First-principles data

At the r2SCAN+U level, NiFe(BO₃)₂ [#148] shows a volume-normalized absorption cross section of a small nanosphere in water (400–700 nm) of 9.9 μm²/μm³ and a volume-normalized absorption cross section of a small nanosphere in water (700–1350 nm) of 16 μm²/μm³.
According to r2SCAN, Pd6GaSb2 [P-62m] has a volume-normalized absorption cross section of a small nanosphere in water (400–700 nm) of 17 μm²/μm³ and a volume-normalized absorption cross section of a small nanosphere in water (700–1350 nm) of 4.8 μm²/μm³.
According to r2SCAN, Rh₂ZnAl [#123] has a volume-normalized absorption cross section of a small nanosphere in water (400–700 nm) of 18 μm²/μm³ and a volume-normalized absorption cross section of a small nanosphere in water (700–1350 nm) of 7.8 μm²/μm³.
At the r2SCAN level, AgPt2Te3 [P-3m1] shows a volume-normalized absorption cross section of a small nanosphere in water (400–700 nm) of 12 μm²/μm³ and a volume-normalized absorption cross section of a small nanosphere in water (700–1350 nm) of 3.5 μm²/μm³.
According to r2SCAN, Ba₂IrAuC [#123] has a volume-normalized absorption cross section of a small nanosphere in water (400–700 nm) of 25 μm²/μm³ and a volume-normalized absorption cross section of a small nanosphere in water (700–1350 nm) of 7.3 μm²/μm³.
At the r2SCAN level, Ca₃Ag₂Au [#123] shows a volume-normalized absorption cross section of a small nanosphere in water (400–700 nm) of 45 μm²/μm³ and a volume-normalized absorption cross section of a small nanosphere in water (700–1350 nm) of 7.1 μm²/μm³.
According to r2SCAN, Y3Ru2Si3 [Cmcm] has a volume-normalized absorption cross section of a small nanosphere in water (400–700 nm) of 14 μm²/μm³ and a volume-normalized absorption cross section of a small nanosphere in water (700–1350 nm) of 5.8 μm²/μm³.
At the r2SCAN level, LaZrNi₈B₂ [#191] shows a volume-normalized absorption cross section of a small nanosphere in water (400–700 nm) of 15 μm²/μm³ and a volume-normalized absorption cross section of a small nanosphere in water (700–1350 nm) of 3.9 μm²/μm³.
According to r2SCAN+rVV10, Ti3NbS8 [R-3m] has a volume-normalized absorption cross section of a small nanosphere in water (400–700 nm) of 17 μm²/μm³ and a volume-normalized absorption cross section of a small nanosphere in water (700–1350 nm) of 4.3 μm²/μm³.
At the r2SCAN+rVV10 level, Ba₆NiPt₂ [#12] shows a volume-normalized absorption cross section of a small nanosphere in water (400–700 nm) of 33 μm²/μm³ and a volume-normalized absorption cross section of a small nanosphere in water (700–1350 nm) of 10 μm²/μm³.
According to r2SCAN, NaCu₄S₄ [#164] has a volume-normalized absorption cross section of a small nanosphere in water (400–700 nm) of 6.6 μm²/μm³ and a volume-normalized absorption cross section of a small nanosphere in water (700–1350 nm) of 19 μm²/μm³.
According to r2SCAN, Pt₂ZnGa₄ [#166] has a volume-normalized absorption cross section of a small nanosphere in water (400–700 nm) of 21 μm²/μm³ and a volume-normalized absorption cross section of a small nanosphere in water (700–1350 nm) of 3.6 μm²/μm³.
According to r2SCAN, MgSc₆S₈ [#225] has a volume-normalized absorption cross section of a small nanosphere in water (400–700 nm) of 11 μm²/μm³ and a volume-normalized absorption cross section of a small nanosphere in water (700–1350 nm) of 30 μm²/μm³.
At the r2SCAN level, Ba₂Al₂Si₃ [#12] shows a volume-normalized absorption cross section of a small nanosphere in water (400–700 nm) of 11 μm²/μm³ and a volume-normalized absorption cross section of a small nanosphere in water (700–1350 nm) of 4.0 μm²/μm³.
According to r2SCAN, Sc4O3N [Pm-3m] has a volume-normalized absorption cross section of a small nanosphere in water (400–700 nm) of 82 μm²/μm³ and a volume-normalized absorption cross section of a small nanosphere in water (700–1350 nm) of 1.6 μm²/μm³.
At the r2SCAN level, CaRh₃Si₂ [#74] shows a volume-normalized absorption cross section of a small nanosphere in water (400–700 nm) of 22 μm²/μm³ and a volume-normalized absorption cross section of a small nanosphere in water (700–1350 nm) of 4.9 μm²/μm³.
At the r2SCAN level, HfZn2 [P-62m] shows a volume-normalized absorption cross section of a small nanosphere in water (400–700 nm) of 13 μm²/μm³ and a volume-normalized absorption cross section of a small nanosphere in water (700–1350 nm) of 3.9 μm²/μm³.
At the r2SCAN level, Y₄Rh₇P₆ [#229] shows a volume-normalized absorption cross section of a small nanosphere in water (400–700 nm) of 16 μm²/μm³ and a volume-normalized absorption cross section of a small nanosphere in water (700–1350 nm) of 5.1 μm²/μm³.
At the r2SCAN level, Sr₂Ni₄Ga₃ [#64] shows a volume-normalized absorption cross section of a small nanosphere in water (400–700 nm) of 22 μm²/μm³ and a volume-normalized absorption cross section of a small nanosphere in water (700–1350 nm) of 5.6 μm²/μm³.
At the r2SCAN level, Ni₃Sb [#221] shows a volume-normalized absorption cross section of a small nanosphere in water (400–700 nm) of 20 μm²/μm³ and a volume-normalized absorption cross section of a small nanosphere in water (700–1350 nm) of 3.2 μm²/μm³.
At the r2SCAN level, La₂Rh₃CuSi₄ [#115] shows a volume-normalized absorption cross section of a small nanosphere in water (400–700 nm) of 24 μm²/μm³ and a volume-normalized absorption cross section of a small nanosphere in water (700–1350 nm) of 6.2 μm²/μm³.
According to r2SCAN, BaSrCa₂Cu [#123] has a volume-normalized absorption cross section of a small nanosphere in water (400–700 nm) of 50 μm²/μm³ and a volume-normalized absorption cross section of a small nanosphere in water (700–1350 nm) of 8.7 μm²/μm³.
According to r2SCAN, Y₃Pt₇Au₂ [#166] has a volume-normalized absorption cross section of a small nanosphere in water (400–700 nm) of 14 μm²/μm³ and a volume-normalized absorption cross section of a small nanosphere in water (700–1350 nm) of 4.4 μm²/μm³.
At the r2SCAN level, Sc₆Ru₅Ga [#71] shows a volume-normalized absorption cross section of a small nanosphere in water (400–700 nm) of 15 μm²/μm³ and a volume-normalized absorption cross section of a small nanosphere in water (700–1350 nm) of 6.4 μm²/μm³.
According to r2SCAN, Zr₅Rh₆Zn [#71] has a volume-normalized absorption cross section of a small nanosphere in water (400–700 nm) of 13 μm²/μm³ and a volume-normalized absorption cross section of a small nanosphere in water (700–1350 nm) of 7.3 μm²/μm³.
According to r2SCAN, La₄YSc₃Se₈ [#166] has a volume-normalized absorption cross section of a small nanosphere in water (400–700 nm) of 35 μm²/μm³ and a volume-normalized absorption cross section of a small nanosphere in water (700–1350 nm) of 15 μm²/μm³.
According to r2SCAN, SrAuIn₃ [#107] has a volume-normalized absorption cross section of a small nanosphere in water (400–700 nm) of 15 μm²/μm³ and a volume-normalized absorption cross section of a small nanosphere in water (700–1350 nm) of 5.8 μm²/μm³.
According to r2SCAN, ordered ZrFeIrGa₀.₅Al₀.₅ [#115] has a volume-normalized absorption cross section of a small nanosphere in water (400–700 nm) of 9.2 μm²/μm³ and a volume-normalized absorption cross section of a small nanosphere in water (700–1350 nm) of 6.0 μm²/μm³.
According to r2SCAN, TaRu₂Zn [#123] has a volume-normalized absorption cross section of a small nanosphere in water (400–700 nm) of 7.7 μm²/μm³ and a volume-normalized absorption cross section of a small nanosphere in water (700–1350 nm) of 5.4 μm²/μm³.
At the r2SCAN level, ScCu₂Zn [#194] shows a volume-normalized absorption cross section of a small nanosphere in water (400–700 nm) of 20 μm²/μm³ and a volume-normalized absorption cross section of a small nanosphere in water (700–1350 nm) of 7.4 μm²/μm³.
At the r2SCAN level, Sc2ZrAl6 [P6/mmm] shows a volume-normalized absorption cross section of a small nanosphere in water (400–700 nm) of 11 μm²/μm³ and a volume-normalized absorption cross section of a small nanosphere in water (700–1350 nm) of 5.8 μm²/μm³.
According to r2SCAN, Ta5N6 [P63/mcm] has a volume-normalized absorption cross section of a small nanosphere in water (400–700 nm) of 14 μm²/μm³ and a volume-normalized absorption cross section of a small nanosphere in water (700–1350 nm) of 4.4 μm²/μm³.